- BN (space group P-6m2), neutral B vacancy (site 2 of 2), 48-atom cell, N-rich: rVV10 formation energy 7.10 eV
- PaC2 (protactinium carbide) (space group I4/mmm), (001) face, 15.2 Å slab: DFT-PBEsol work function 4.63 eV